First-principles data

Q: What does r2SCAN give for monoclinic Mg-Au-In compound Mg6AuIn3 (P21/m)?
A: The total DOS at the Fermi energy calculated with SOC is 0.35 per eV per atom.

Q: What does r2SCAN+rVV10 give for C2H14B2N2 (P21/c)?
A: The mean C Bader volume is 9.3 Å³, the mean H Bader volume is 7.6 Å³, the mean B Bader volume is 2.7 Å³ and the mean N Bader volume is 11.2 Å³.